Formula, Case, Theory, Remark, Result
"Si:Sb (Fd-3m, [Sb] = 3.9×10²⁰ cm⁻³, 0.781% of Si sites)", "periodic dopants in the neutral charge state, lattice vectors of the r2SCAN-relaxed undoped host, spin-orbit effects omitted", HSE06 on r2SCAN geometries, this method missed its lab check, optical effective mass for the same electron doping modeled by a rigid Fermi-level shift in the undoped host 0.333 m₀; unscreened plasma energy of the undoped host in the rigid-band approximation at the same electron concentration 1.27 eV
"Sb-substituted Si3Ge (P-4m2, 2.08% of Ge atoms replaced, dopant density 2.5×10²⁰ cm⁻³)", "ordered alloy, neutral dopants in a periodic supercell, undoped r2SCAN lattice parameters, without SOC", TASK on r2SCAN geometries, the same calculation in HSE06 missed its lab check, optical effective mass for the same electron doping modeled by a rigid Fermi-level shift in the undoped host 0.448 m₀; unscreened plasma energy of the undoped host in the rigid-band approximation at the same electron concentration 0.880 eV
2H-WSe2 (P63/mmc) with As on 1.56% of the Se sites (5.0×10²⁰ cm⁻³), "bulk layered crystal, periodic array of neutral dopants, at the undoped r2SCAN+rVV10 lattice, no spin-orbit coupling", TASK on r2SCAN+rVV10 geometries, the same calculation in HSE06 missed its lab check, optical hole mass with EF shifted rigidly in the undoped host bands to give the same hole count 0.836 m₀; bare plasma energy for the same number of holes in the rigid bands of the undoped host 0.912 eV
"WSe2 (2H polytype, P63/mmc) containing 6.7×10²⁰ Ta atoms per cm³ on 4.17% of its W lattice sites", "layered bulk, periodic dopants (q = 0), undoped r2SCAN+rVV10 cell, w/o SOC", r2SCAN on r2SCAN+rVV10 geometries, the same calculation in HSE06 missed its lab check; the sampled k-points may miss some valleys, "optical effective mass of the undoped host with the same number of holes in a jellium background 0.860 m₀; ħω_p (unscreened, undoped host with jellium background, equal hole density) 1.04 eV"
"WSe2 (2H polytype, P63/mmc) containing 5.0×10²⁰ P atoms per cm³ on 1.56% of its Se lattice sites", "layered bulk, periodic dopants (q = 0), undoped r2SCAN+rVV10 cell, w/o SOC", LAK on r2SCAN+rVV10 geometries, the same calculation in HSE06 missed its lab check, optical hole mass with EF shifted rigidly in the undoped host bands to give the same hole count 0.837 m₀; bare plasma energy for the same number of holes in the rigid bands of the undoped host 0.911 eV
P-4m2 Si3Ge doped with 1.5×10²¹ cm⁻³ Bi (4.17% of the Si sites), "ordered alloy, periodic array of neutral dopants, site beside 2 Si and 2 Ge, at the undoped r2SCAN lattice, site symmetry mm2, no spin-orbit coupling", r2SCAN, "the same calculation in HSE06 missed its lab check; another form is close in energy, and other methods may prefer it; the sampled k-points may miss some valleys", optical effective mass of the undoped host with the same number of electrons added in a jellium background 0.461 m₀; Drude plasma frequency of the pristine host with the same electron concentration and a uniform compensating background 2.12 eV
"In-substituted Si3Ge (P-4m2, 0.694% of Si atoms replaced, dopant density 2.5×10²⁰ cm⁻³)", "ordered alloy, periodic array of neutral dopants, site beside 2 Si and 2 Ge, at the undoped r2SCAN lattice, site symmetry mm2, no spin-orbit coupling", LAK on r2SCAN geometries, "the same calculation in HSE06 missed its lab check; another form is close in energy, and other methods may prefer it", optical hole mass with EF shifted rigidly in the undoped host bands to give the same hole count 0.331 m₀; bare plasma energy for the same number of holes in the rigid bands of the undoped host 1.02 eV
"MoSe2 (2H polytype, P63/mmc) containing 5.0×10²⁰ Ta atoms per cm³ on 3.12% of its Mo lattice sites", "layered bulk, periodic dopants (q = 0), undoped r2SCAN+rVV10 cell, w/o SOC", r2SCAN on r2SCAN+rVV10 geometries, the same calculation in HSE06 missed its lab check, optical hole mass with EF shifted rigidly in the undoped host bands to give the same hole count 0.997 m₀; bare plasma energy for the same number of holes in the rigid bands of the undoped host 0.835 eV